First-principles data

BaAu5 [P6/mmm], (10-10) surface, 8.0 Å film
functional: r²SCAN
work function φ: 4.4 eV

ordered Sr<sub>0.5</sub>Ca<sub>1.5</sub>Zn [P4/mmm], (110) surface plane, 10.5 Å thin film
functional: r²SCAN
work function φ: 2.9 eV

NpOs2Si2 [I4/mmm], (100) surface, 4.1 Å film
functional: r²SCAN
remark: doubtful
work function φ: 4.5 eV

Ta<sub>6</sub>Nb [R-3], (10-11) surface plane, 8.2 Å thin film
functional: SCAN+rVV10
work function φ: 4.1 eV

PtCuGa<sub>4</sub> [P4/mmm], (101) surface plane, 6.7 Å thin film
functional: HSE06
remark: doubtful
work function φ: 4.3 eV

ordered W<sub>0.5</sub>Mo<sub>0.5</sub>Pt<sub>2</sub> [P4/mmm], (110) surface plane, 3.9 Å thin film
functional: SCAN+rVV10
work function φ: 5.3 eV

Ta<sub>8</sub>Sn [I4/mmm], (100) surface plane, 9.8 Å thin film
functional: r²SCAN
work function φ: 4.0 eV

CrZrTaC3 [Imm2], (010) surface, 8.9 Å film
functional: WC
work function φ: 3.9 eV

Hf<sub>2</sub>N [P-3m1], (10-10) surface plane, 11.1 Å thin film
functional: HSE06
work function φ: 3.6 eV

Ti<sub>2</sub>TaNb<sub>8</sub>, (001) slab, thickness: approx. 12 Å, indexing: ordered cell
functional: PBEsol
work function φ: 3.8 eV

Ba<sub>2</sub>LaAg<sub>6</sub>, (10-10) slab, ~7 Å slab cut parallel to {11-20} of the hexagonal parent structure, with Au occupying the outermost Ag sites
functional: HSE06
work function φ: 2.8 eV

Hf2Si, (100) film, about 10 Å thick, with Ti for the outermost Hf
functional: HSE06
work function φ: 3.0 eV

SrCaPtAl [R3m], (11-20) surface plane, 12.9 Å thin film
functional: r2SCAN+SOC
work function φ: 3.1 eV

RhSn4 [I41/acd], (001) surface, 5.8 Å film
functional: WC
work function φ: 4.1 eV

ScCoC<sub>2</sub> [P4/nmm], (100) surface plane, 11.6 Å thin film
functional: PBEsol
work function φ: 4.0 eV

HfFe4Ge6 [I-42m], (001) surface, 4.3 Å film
functional: PBEsol+SOC
work function φ: 4.4 eV